DFT results

| formula | space group | functional | result |
|---|---|---|---|
| Sr4Pd3Ga | Pmm2 | DFT-r2SCAN | minimum Pd–Ga interatomic distance 2.54 Å; distance between nearest palladium atoms 2.80 Å; minimum Sr–Pd interatomic distance 3.18 Å |
| C₇H₃NO₆U | P2₁/c | r2SCAN+rVV10 | minimum C–H interatomic distance 1.08 Å; minimum C–O interatomic distance 1.26 Å; minimum C–N interatomic distance 1.34 Å; distance between nearest carbon atoms 1.38 Å; minimum U–O interatomic distance 1.77 Å |
| orthopyroxene MgGeO₃ | - | DFT-r2SCAN | minimum Ge–O interatomic distance 1.71 Å; minimum Mg–O interatomic distance 2.01 Å |
| Ga₂Zn₂Ce | I4/mmm | DFT-r2SCAN | distance between nearest zinc atoms 2.42 Å; minimum Zn–Ga interatomic distance 2.55 Å; minimum Ce–Zn interatomic distance 3.25 Å |
| La₆GeAs₃P₂ | C2/m | r2SCAN+rVV10 | minimum La–P interatomic distance 3.02 Å; minimum La–As interatomic distance 3.04 Å; minimum La–Ge interatomic distance 3.10 Å |
| Nd7NiBr12 | R-3 | r2SCAN+rVV10 | minimum Nd–Ni interatomic distance 2.72 Å; minimum Nd–Br interatomic distance 2.96 Å |
| TaLi₂SbO₆ | R3 | DFT-r2SCAN | minimum Ta–O interatomic distance 1.95 Å; minimum Sb–O interatomic distance 1.96 Å; minimum Li–O interatomic distance 1.98 Å |
| C16H14FeN6S4 | P-1 | r2SCAN+rVV10 | minimum N–H interatomic distance 1.03 Å; minimum C–H interatomic distance 1.08 Å; minimum C–N interatomic distance 1.17 Å; distance between nearest carbon atoms 1.38 Å; minimum C–S interatomic distance 1.61 Å; minimum Fe–N interatomic distance 2.08 Å |
| Hf5Al3C | P63/mcm | DFT-r2SCAN | minimum Hf–C interatomic distance 2.31 Å; distance between nearest hafnium atoms 2.84 Å; minimum Hf–Al interatomic distance 2.85 Å |
| CoMg₆CuO₈ | P4/mmm | r2SCAN+U | minimum Mg–O interatomic distance 2.08 Å; minimum Cu–O interatomic distance 2.09 Å; minimum Co–O interatomic distance 2.10 Å |
| Ga₃AgSc₄ | P4/mmm | DFT-r2SCAN | minimum Sc–Ga interatomic distance 2.90 Å; minimum Sc–Ag interatomic distance 2.93 Å |
| FeNi9Sb2 | P4/mmm | DFT-r2SCAN | minimum Fe–Ni interatomic distance 2.47 Å; distance between nearest nickel atoms 2.47 Å; minimum Ni–Sb interatomic distance 2.58 Å |
| Lu5Ir3 | P63/mcm | DFT-r2SCAN | minimum Lu–Ir interatomic distance 2.79 Å |
| Ta2S8I | I422 | r2SCAN+rVV10 | distance between nearest sulfur atoms 2.13 Å; minimum Ta–S interatomic distance 2.46 Å; minimum S–I interatomic distance 3.20 Å |
| PdNi₃TiZr₂As₄ | Pm | DFT-r2SCAN | minimum Ni–As interatomic distance 2.38 Å; minimum Pd–As interatomic distance 2.48 Å; minimum Ti–As interatomic distance 2.49 Å; minimum Zr–As interatomic distance 2.70 Å; minimum Zr–Ni interatomic distance 2.72 Å |
| CuIrSr₂C | P4/mmm | DFT-r2SCAN | minimum Ir–C interatomic distance 1.92 Å; minimum Sr–C interatomic distance 2.73 Å; minimum Sr–Cu interatomic distance 3.34 Å |